First-principles data

With r2SCAN, we obtain for As₄Mg₅Nd in P-3m1, No. 164 a volume of 22 Å³/atom.

With r2SCAN+rVV10, we obtain for Hg2MnTe3 in P3m1 a theoretical least direct gap of 0.29 eV.

With r2SCAN+U, we obtain for Fe₃LiO₄ in C2/m, No. 12 a density of 5.07 g/cm³ and an energy above competing phases of 27 meV/atom.

Calculations on MnNiSc in Imma, No. 74 with r2SCAN yield a volume of 15 Å³/atom.

With HSEsol, we obtain for InK₂Li₃Te₄ in P4₂/nnm, No. 134 a theoretical least direct gap of 2.28 eV, a theoretical band gap with spin-orbit coupling of 2.06 eV, a density of 4.01 g/cm³ and an energy above competing phases of -4 meV/atom.

With r2SCAN+rVV10, we obtain for Tl2PbSnS4 in P21212 a theoretical band gap of 1.4 eV.

Calculations on AlSi₂Yb₂ in P4/mbm, No. 127 with PBEsol yield a mean linear thermal expansion at 300 K in the full quasi-harmonic approximation by PBEsol of 13.6 10⁻⁶/K and a share of the other modes' expansion at 300 K that stiffening modes cancel, by PBEsol of 0.0 %.

Calculations on IrOsTb₆ in P2₁/m, No. 11 with PBEsol yield a volume of 26 Å³/atom.

With r2SCAN, we obtain for Ag7O8 in Fm-3m a volume of 16 Å³/atom.

With r2SCAN, we obtain for Br₄Os in Cmmm, No. 65 a density of 5.70 g/cm³ and a cohesive energy of 2.94 eV/atom.

With r2SCAN, we obtain for Cs2Os2O9 in Cm a formation energy of -1.3 eV/atom.

Calculations on Co₃ILa₂ in P-3m1, No. 164 with r2SCAN (remark: the magnetic order is undecided) yield a magnetic moment of 0.0 μB/atom.

Calculations on Li₁₃Pd₃ in C2/m, No. 12 with r2SCAN yield a formation energy of -0.2 eV/atom.

With r2SCAN, we obtain for HTa₂ in R3, No. 146 a magnetic moment of 0.0 μB/atom.

Calculations on CuSiO2F2 in Cmcm with r2SCAN+rVV10 yield a bulk modulus of 72 GPa.

With r2SCAN+U, we obtain for F₆Na₃Ni in P2₁/m, No. 11 a magnetic moment of 0.0 μB/atom.